First-principles data

Formula, Symmetry, Case, Method, Thermoelectric power at 900 K and a carrier density of 1e+18 cm⁻³ [μV/K], Thermoelectric power at 900 K and a carrier density of 1e+19 cm⁻³ [μV/K], Thermoelectric power at 900 K and a carrier density of 1e+20 cm⁻³ [μV/K], Thermoelectric power at 900 K and a carrier density of 1e+21 cm⁻³ [μV/K]
Ho2O2(SO4), C2/c, electrons, r2SCAN + spin-orbit coupling, -664, -466, -272, -97